Compound	Symmetry	System	Functional	Remark	Complex binding energy (Sn_{Hf}^{+} + N_{i}^{3+} + h⁺ → (Sn_{Hf}–N_{i})^{5+}, isolated defects minus complex) [eV]
monoclinic HfO2	P21/c	Sn on Hf's site next to interstitial N	HSE	Sn_Hf–N_i(+5) may not be converged; N_i can rearrange into a lower defect	0.67